compound	symmetry	case	method	mean atomic volume [A^3/atom]
CsScS2	P63/mmc, no. 194	at 1.5 GPa	PET-MAD-S 1.6 (machine-learned potential)	25.2
InAlPSb	R3m, no. 160	under uniaxial strain of +1.2% in the [1-100] direction	HSE	27.5